formula; functional; remark; work of interfacial separation [J/m²]
tetragonal TaO2 (110) grown on hexagonal AlN (11-20); r2SCAN+rVV10; this method failed a lab check: work of separation; 1.48